| formula | symmetry | system | functional | remark | result |
|---|---|---|---|---|---|
| nickel oxide | R3̄m, #166 | neutral vacant Ni site, 28 atoms per supercell | AM05 | - | net spin magnetic moment per cell 0.000 Bohr magnetons; highest spin moment of any atom 1.192 Bohr magnetons |
| CoPdSi | P6̄2m, #189 | As atom occupying a Si lattice site (next to 6 Co and 3 Pd), 1/9 substitution | r²SCAN | doubtful | net spin magnetic moment per cell 8.974 Bohr magnetons |
| ordered AlP₀.₄As₀.₄Sb₀.₂ | Imm2, #44 | Sn atom occupying a P lattice site (site 1 of 2), 1/6 substitution | GGA-PBEsol | doubtful | net spin magnetic moment per cell 0.390 Bohr magnetons; highest spin moment of any atom 0.035 Bohr magnetons |
| wurtzite ZnS | P63mc | Br substituting for S, under -0.5% of biaxial strain in the (0001) plane, 25% Br | LDA | doubtful | net spin magnetic moment per cell 0.002 Bohr magnetons; highest spin moment of any atom 0.000 Bohr magnetons |
| SnGe₂N₄ | P2₁/m, #11 | neutral vacant Ge site (site 1 of 2), 28 atoms per supercell | LDA | - | net spin magnetic moment per cell 4 Bohr magnetons; highest spin moment of any atom 0.581 Bohr magnetons |
| CoNiCu₂ | Cm, #8 | Ir atom occupying a Co lattice site (next to 2 Co, 5 Cu and 5 Ni), 1/6 substitution | r2SCAN+rVV10 | doubtful | net spin magnetic moment per cell 13.17 Bohr magnetons |
| MgTiGeO5 | Amm2 | Ag substituting for Mg (site 2 of 2), 1 in 6 | GGA-PBEsol | doubtful | net spin magnetic moment per cell 1 Bohr magnetons; highest spin moment of any atom 0.404 Bohr magnetons |
| diamond-cubic Ge | Fd-3m | neutral H interstitial, 32-atom cell | LDA | doubtful | net spin magnetic moment per cell 0.164 Bohr magnetons; highest spin moment of any atom 0.017 Bohr magnetons |
| Al₃BN₄ | Cmc2₁, #36 | neutral vacant B site, 32 atoms per supercell | r2SCAN+D3(BJ) | - | net spin magnetic moment per cell 3 Bohr magnetons; highest spin moment of any atom 0.440 Bohr magnetons |
| ordered Ga₀.₅Al₀.₅P | P4̄m2, #115 | neutral vacant P site, 32 atoms per supercell | GGA-PBEsol | doubtful | net spin magnetic moment per cell 0.476 Bohr magnetons; highest spin moment of any atom 0.059 Bohr magnetons |
| LiVO3 | R-3 | Pb substituting for Li, 12.5% Pb | GGA-PBEsol | - | net spin magnetic moment per cell 0.999 Bohr magnetons; highest spin moment of any atom 0.555 Bohr magnetons |
| Li2SnN2 | P-3m1 | neutral Sn vacancy, 45-atom cell | GGA-PBE | - | net spin magnetic moment per cell 4 Bohr magnetons; highest spin moment of any atom 0.566 Bohr magnetons |
| MoSSe | P6̄m2, #187 | P atom occupying a S lattice site, doped with 25% phosphorus | LDA | doubtful | net spin magnetic moment per cell 0.156 Bohr magnetons; highest spin moment of any atom 0.116 Bohr magnetons |
| ordered Sn₀.₇₅Ge₀.₂₅O₂ | Cmmm, #65 | neutral vacant Sn site (site 1 of 2), 24 atoms per supercell | GGA-PBEsol | doubtful | net spin magnetic moment per cell 3.969 Bohr magnetons |
| Zr₃Si₃N₈ | R3, #146 | neutral vacant Zr site, 28 atoms per supercell | r²SCAN | - | net spin magnetic moment per cell 4 Bohr magnetons; highest spin moment of any atom 0.515 Bohr magnetons |
| HfZrO4 | I-4m2 | neutral Zr vacancy, 30-atom cell | r2SCAN+D3(BJ) | - | net spin magnetic moment per cell 4 Bohr magnetons; highest spin moment of any atom 0.670 Bohr magnetons |